{"compound": "h-BN", "space_group": "P6₃/mmc", "system": "defect pair of a beryllium-on-boron substitution and a vacancy on the nitrogen sublattice, at the measured lattice, charge +2, atom: B with 2 N at 1.33 to 1.34 Å, 1.9 Å from the defect", "method": "r2SCAN ΔSCF", "remark": "such values missed their lab check, which had only other elements; less sure, as charge may have moved towards the hole", "core-level B 1s binding-energy shift (relative to the perfect crystal) [eV]": 3.33, "final-state (screening) part of the B 1s shift (relative to the perfect crystal) [eV]": -0.45}